{"formula": "Si–Sb bond cleavage in Si(OH)3–SbH2 (cluster model of Sb-doped Si) by aqueous OH⁻", "case": "3 further explicit waters, etchant at 1 mol/L, associative path", "xc": "LC-ωPBE-D3(BJ)/SMD//B3LYP-D4", "remark": "this method missed its lab check", "Gibbs energy of the reactant complex relative to the separated reactants (25 °C) [kJ/mol]": -10.1, "Gibbs energy of the first transition state relative to the separated reactants (Si-O forms, 25 °C) [kJ/mol]": 44.3, "Gibbs energy of the first intermediate relative to the separated reactants (adduct, 25 °C) [kJ/mol]": 8.1, "Gibbs energy of the second intermediate relative to the separated reactants (with the bond broken and a new group on the center, 25 °C) [kJ/mol]": -57.3, "Gibbs energy of the third transition state relative to the separated reactants (H transfer, 25 °C) [kJ/mol]": -20.9, "Gibbs energy of the product complex relative to the separated reactants (25 °C) [kJ/mol]": -83.2}
{"formula": "amorphous ternary oxide containing indium and gallium in a mole ratio of 1 to 2", "case": "O atom (bonded to 2 In and 2 Ga; 2.72 Å from the defect) at interstitial H (charge -1; as H on metal; nearest metals Ga at 1.6 Å, Ga at 1.8 Å, Ga at 2.9 Å, Ga at 3.1 Å and In at 3.2 Å)", "xc": "LAK on r2SCAN geometries", "remark": "such values missed their lab check; a learned potential made the glass; usually not the lowest form at this charge; includes a lasting rearrangement of the glass", "quadrupole coupling C_Q of ¹⁷O [MHz]": 2.83}